Calculated properties

At the r²SCAN level, Ge on Si's site next to interstitial Cl in diamond cubic Si in Fd-3m (charge +1) (remark: such values missed their lab check; one k-point can split like atoms by about 0.3 eV; the frozen core may make Si's shifts 10 to 20% too large) shows a Si 2p BE shift vs. defect-free bulk in the initial-state approximation (single atom 4.7 Å from the defect centre, higher-valued of 2 environments at this distance) of 0.35 eV and a Si 2p binding energy shift relative to defect-free bulk in the initial-state approximation (single atom 5.2 Å from the defect centre) of 0.38 eV.
According to r²SCAN, a Sn atom occupying a Si lattice site next to a N atom occupying an O lattice site in α-quartz silica (in the q = -1 charge state) (remark: such values missed their lab check) has a Si 2p binding energy shift relative to defect-free bulk in the initial-state approximation (single atom 2.2 Å from the defect centre) of -1.94 eV, an initial-state O 1s core-level binding-energy shift relative to the perfect crystal, averaged over 2 atoms 2.5 Å from the defect center of -1.39 eV, an O 1s binding energy shift relative to defect-free bulk in the initial-state approximation (single atom 2.6 Å from the defect centre) of -1.42 eV, an O 1s binding energy shift relative to defect-free bulk in the initial-state approximation (single atom 3.0 Å from the defect centre) of -1.04 eV, an O 1s binding energy shift relative to defect-free bulk in the initial-state approximation (single atom 3.1 Å from the defect centre) of -0.76 eV and an O 1s binding energy shift relative to defect-free bulk in the initial-state approximation (single atom 3.3 Å from the defect centre) of -1.21 eV.